First-principles data

| formula | symmetry | case | method | a_iso(¹⁴N) [MHz] | axial part b of the ¹⁴N hyperfine interaction (A∥ = a_iso + 2b) [MHz] | quadrupolar coupling constant CQ for nitrogen-14 [MHz] | asymmetry of the EFG tensor | N↑ − N↓ in the atom's Voronoi cell [electrons] | s contribution to the site's PAW-sphere spin magnetisation [electrons] |
|---|---|---|---|---|---|---|---|---|---|
| wurtzite AlN | P63mc | Ge on Al's site next to Li on Al's site, charge 0, spin 1/2, about Cs symmetry, nucleus: N with 4 Al at 1.89 to 1.90 Å, 2.88 Å from the atom with the most spin | HSE06 | 3.46 | 2.49 | 0.19 | 0.27 | 0.043 | 0.002 |